First-principles data

HSE06-D3(BJ)//r2SCAN+rVV10 predicts that the reaction pyrrole → NC4H4* + H* (by N-H scission, opening one of the surface's Si-O bonds) on OH-terminated amorphous SiO2 (4.1 OH nm⁻²) (1.45 nm² surface unit cell) (remark: r2SCAN+rVV10 missed its lab check on barriers; one patch of a glass that a learned potential made; the slab has a lower form) has a ΔE_TS (vs. separated reactants) of 1.31 eV.
r2SCAN+rVV10 predicts that the reaction MoCl5 → MoCl4* + Cl* at a full inhibitor layer of benzotriazole (bound by benzotriazole → C6H4N3* + ½ H2; 5.0 per nm²), less one molecule per cell, on clean (100)-oriented TiN surface (1.78 nm² surface unit cell) has a reacting Mo···Cl separation at the transition state of 3.51 angstrom and a reacting Cl···Ti separation at the transition state of 2.68 angstrom.